1. Sr2AuO3 (C2/m, #12): r²SCAN+rVV10 calculated least direct gap 1.46 eV
2. Cs2K3Mg4F13 (I4/mmm, #139): r²SCAN+rVV10 calculated least direct gap 7.42 eV
3. Y2(O2)3 (P-1): DFT-r2SCAN calculated least direct gap 3.51 eV
4. CdGa2SiP4 (I-42m, #121): DFT-r2SCAN calculated least direct gap 1.76 eV